{"compound": "lone Zn adatom on the bare (010) face of NiSi (space group No. 62 in the Pnma setting, b shortest)", "system": "surface reaction allowed", "method": "RPBE", "remark": "the same calculation in r2SCAN+rVV10 missed its lab check; it reacts with the surface, and a lower structure may well be missing; the thin slab distorts; the surface is metastable, as it has a lower form", "adatom binding energy Eb, free-atom reference (positive = bound) [eV]": 1.17}
{"compound": "single Ni adatom on bare CoSi2(111), ending in a Si-Co-Si trilayer", "system": "prior to any reaction with the substrate", "method": "r2SCAN+rVV10", "remark": "this method missed its lab check", "adatom binding energy Eb, free-atom reference (positive = bound) [eV]": 5.75}